Calculated properties

We ran PBEsol on r²SCAN geometries on vacancy-assisted tantalum migration in trigonal Ni2Al3 in No. 164 (replacing aluminum, with an aluminum-site vacancy as its partner) (remark: not checked against measurements) and found that its impurity–vacancy binding energy (positive if attractive) is 0.33 eV.